First-principles data

La7Co2In2 [Cmmm]; r²SCAN; mean atomic volume 31.3 Å³ per atom
BaCaMgGa [F$\bar{4}$3m]; r²SCAN; mean atomic volume 32.1 Å³ per atom
ScHf$_3$Ir$_2$ [Pmc2$_1$]; r²SCAN; mean atomic volume 19.9 Å³ per atom
Sc$_5$CuIn$_4$ [P4/mmm]; r²SCAN; mean atomic volume 21.3 Å³ per atom